Computed values

Calculations on a single Ru adatom at an A step (with a square microfacet), with Ge in every third site of its edge, of Ru(0001) with r²SCAN+rVV10 (remark: this method missed its lab check on barriers; the program warned about an electronic state; functionals disagree on its spin; the slab's magnetism may be an artefact; the added element's arrangement is assumed) yield a step-descent barrier by exchange, from the upper step edge of 0.495 eV.